DFT results

With GGA-PBE, we obtain for TaP (No. 187) (using the MoP cell parameters) an average nearest-neighbor distance of 2.462 Å and an average Ta-site bond length (6 nearest neighbors) of 2.462 Å.